Cd1 Te7 Zn6 [R3m], neutral Zn monovacancy (site 5 of 6), 42 atoms per supercell, pure elements as reference by r²SCAN (remark: doubtful) -> formation energy 2.65 eV
Mg4Au3Ga [P4/mmm], neutral Mg vacancy (8-fold site), 32-atom cell, from the pure elements by HSE (remark: doubtful: it includes the strain energy of another functional's geometry) -> formation energy 1.64 eV
CrMnRh6 [P-6m2], neutral Cr-on-Rh antisite (site 2 of 2), 24-atom cell, from the pure elements by GGA-PBEsol (remark: doubtful) -> formation energy -0.03 eV
Pt5PdGe2Si [Cm], neutral Pt vacancy (site 2 of 3), 27-atom cell, from the pure elements by rev-vdW-DF2 (remark: doubtful: it includes the strain energy of another functional's geometry) -> formation energy 0.54 eV
Ir1 K1 Li6 O6 [R-3m], neutral Li monovacancy, 28 atoms per supercell, pure elements as reference by r²SCAN -> formation energy 2.61 eV
Mg6Ga5N [R-3c], neutral Ga vacancy (10-fold site), 24-atom cell, from the pure elements by GAM (remark: doubtful: it includes the strain energy of another functional's geometry) -> formation energy 0.95 eV
TiIrSi [P31m], neutral Ti vacancy, 27-atom cell, from the pure elements by r²SCAN -> formation energy 2.97 eV
Ge1 Hf1 Ti1 [P31m], neutral Ge monovacancy (next to 6 Hf and 3 Ti), 27 atoms per supercell, pure elements as reference by PET-MAD-S 1.6 (machine-learned potential) -> formation energy 3.83 eV
I1 Pt1 Sr2 [P21/m], neutral I monovacancy, 32 atoms per supercell, pure elements as reference by PET-MAD-S 1.6 (machine-learned potential) -> formation energy 3.82 eV
Al1 Hf2 Pt2 Sb1 [Fdd2], neutral Hf monovacancy, 24 atoms per supercell, pure elements as reference by GAM (remark: doubtful) -> formation energy 2.69 eV
Au1 Mg2 Rh1 [Fm-3m], neutral Rh antisite on the Au site, 32 atoms per supercell, pure elements as reference by MACE-MPA-0 (machine-learned potential) -> formation energy 0.04 eV
Be1 O1 [P63/m], neutral O monovacancy, Be-rich limit, 36-atom supercell by PET-OMat-S (machine-learned potential) -> formation energy 1.84 eV
N8 Ta1 Y3 Zr3 [R-3m], neutral Ta antisite on the Zr site, 30 atoms per supercell, pure elements as reference by r²SCAN+rVV10 -> formation energy 1.66 eV
Pb3SnSSe3 [Amm2], neutral Se interstitial, 32-atom cell, from the pure elements by GGA-PBEsol (remark: doubtful) -> formation energy 1.38 eV
Cu3 Ta1 [P4/mmm], neutral Cu monovacancy (8-fold site), Cu-rich limit, 32-atom supercell by GGA-PBEsol -> formation energy 1.08 eV
Cd4 S3 Te1 [P-4m2], neutral Te monovacancy, 32 atoms per supercell, pure elements as reference by r²SCAN+rVV10 (remark: doubtful: it includes the strain energy of another functional's geometry) -> formation energy 2.76 eV